{"compound": "XeF2 adsorbed on clean Ge(100)-(2×2), primitive cell, buckled dimers", "system": "coverage 0.78 per nm², reacted: split into Xe (unbound) and 2 × F (on Ge), 2 Xe-F bonds opened", "method": "r2SCAN+rVV10", "remark": "this method missed its lab check", "energy of reactive adsorption from the gas phase, negative for exothermic adsorption [eV]": -6.26}
{"compound": "Cu2O(100) with 5.6 bridging OH per 100 Å² (model for the native oxide on copper)", "system": "reaction C2H5O* + H2 → EtOH + H* at a full inhibitor layer of ethanol (bound by EtOH + OH* → C2H5O* + H2O; 5.6 per nm²), 1.43 nm² cell", "method": "r2SCAN+rVV10", "H-Cu distance of the bond formed in the reaction, in the product geometry [angstrom]": 1.57}